First-principles data

PET-MAD-S 1.6 (machine-learned potential) gives Ti<sub>Nb</sub> in TaNbO<sub>5</sub> (space group Pm) (1/4 substitution) a substitution energy of 0.8 eV.